When cubic LiNi2Sn in Fm-3m is calculated with MACE-MPA-0 (machine-learned potential), the shear modulus (Hill average) is 35.72 GPa, the Young's modulus (Hill average) is 96.87 GPa, the elastic constant C11 is 125.6 GPa, the elastic constant C12 is 105.2 GPa, the elastic constant C44 is 76.78 GPa and the Poisson's ratio (Hill average) is 0.356.

When hexagonal Mg3CuS4 in P-6m2 is calculated with SevenNet-l3i5 (machine-learned potential), the shear modulus (Hill average) is 15.89 GPa, the Young's modulus (Hill average) is 43.87 GPa, the elastic constant C11 is 81.29 GPa, the elastic constant C12 is 65.14 GPa, the elastic constant C13 is 40.97 GPa and the elastic constant C33 is 94.57 GPa.

We ran MACE-MPA-0+D3(BJ) (machine-learned potential) on monoclinic In7GaTe4Se4 in Pm and found that its shear modulus (Hill average) is 12.14 GPa, its Young's modulus (Hill average) is 31.11 GPa and its Poisson's ratio (Hill average) is 0.281.

When Al2SeS in P-3m1 is calculated with LDA, the shear modulus (Hill average) is 20.00 GPa, the Young's modulus (Hill average) is 50.18 GPa, the elastic constant C11 is 108.1 GPa, the elastic constant C12 is 28.06 GPa and the elastic constant C13 is 10.72 GPa.

We ran GGA-PBE on cubic strontium stannate in Pm-3m and found that its shear modulus (Hill average) is 87.69 GPa, its Young's modulus (Hill average) is 218.1 GPa, its elastic constant C11 is 275.1 GPa, its elastic constant C12 is 75.04 GPa and its elastic constant C44 is 80.31 GPa.

We ran PET-OMat-S (machine-learned potential) on orthorhombic AlNbO2Se2 in Cmmm and found that its shear modulus (Hill average) is 32.73 GPa, its Young's modulus (Hill average) is 90.79 GPa, its Poisson's ratio (Hill average) is 0.387, its longitudinal speed of sound in a polycrystal is 5.738 km/s, its transverse speed of sound in a polycrystal is 2.465 km/s and its elastic Debye temperature is 329.6 K.

We ran rigid-ion Morse (force field) on rhombohedral SrCaO2 in R-3m and found that its shear modulus (Hill average) is 52.00 GPa, its Young's modulus (Hill average) is 132.0 GPa, its elastic constant C11 is 158.9 GPa, its elastic constant C12 is 54.11 GPa, its elastic constant C13 is 70.97 GPa and its elastic constant C33 is 147.1 GPa.

We ran GFN1-xTB (tight binding) on monoclinic In8P5As3 in Pm and found that its shear modulus (Hill average) is 21.24 GPa and its Young's modulus (Hill average) is 57.21 GPa.